{"formula": "MnPdTe4", "case": "(010) film, about 8 Å thick ({11-20} on the underlying hexagonal axes), with Ni for the outermost Mn", "xc": "r²SCAN", "near-EF spin polarization [%]": 1.09, "maximum atom-resolved spin moment [μ_B]": 3.323}
{"formula": "CoHf₂N₂ (001) surface", "sg": "I4/mmm", "case": "5.8 Å film", "xc": "r²SCAN", "remark": "doubtful", "near-EF spin polarization [%]": 86.73}
{"formula": "SnCdEu (101̄0) surface", "sg": "P6₃mc", "case": "16.9 Å film", "xc": "HISS", "near-EF spin polarization [%]": 25.53, "maximum atom-resolved spin moment [μ_B]": 7.106}
{"formula": "RuZn₃CaO₆", "sg": "R3̄c", "xc": "PBEsol", "near-EF spin polarization [%]": -75.43, "maximum atom-resolved spin moment [μ_B]": 1.432}
{"formula": "CuFeCo4Se8", "sg": "I-4m2", "case": "neutral Se vacancy (next to 3 Co and 1 Cu), 28-atom cell", "xc": "r²SCAN", "remark": "not the ground state; doubtful", "near-EF spin polarization [%]": 0.91, "cell spin magnetic moment [μ_B]": 9.038}
{"formula": "Ca2RhF8", "sg": "C2/m", "case": "(001) surface, 12.7 Å film", "xc": "PBEsol", "remark": "doubtful: two programs disagree under PBEsol", "near-EF spin polarization [%]": -97.96}
{"formula": "Heusler SnCo₂Mn", "case": "substitutional Fe impurity at the Co site, 1 in 16", "xc": "optPBE-vdW", "remark": "doubtful: the average over energy may be far from the value at the Fermi level itself, and can even change the other way", "near-EF spin polarization [%]": 50.13}
{"formula": "Au₃Mn (100) surface", "sg": "I4/mmm", "case": "8.0 Å film", "xc": "PBEsol", "near-EF spin polarization [%]": -29.45, "maximum atom-resolved spin moment [μ_B]": 4.240}
{"formula": "Ga₆Co₅Fe (001) surface", "sg": "Immm", "case": "6.0 Å film", "xc": "HISS", "remark": "doubtful", "near-EF spin polarization [%]": 12.20}
{"formula": "SnFe₂Ba₃O₉", "sg": "P4/mmm", "case": "neutral Ba vacancy (site 1 of 2), 30-atom cell", "xc": "PBEsol", "remark": "doubtful", "near-EF spin polarization [%]": -5.43, "cell spin magnetic moment [μ_B]": 14.2}
{"formula": "L12 Sn₃U (111) surface", "case": "5.2 Å film", "xc": "HLE17", "remark": "not the ground state", "near-EF spin polarization [%]": 18.07}
{"formula": "Zn₆AuMn", "sg": "P4/mmm", "xc": "vdW-DF-cx", "remark": "doubtful", "near-EF spin polarization [%]": -24.04}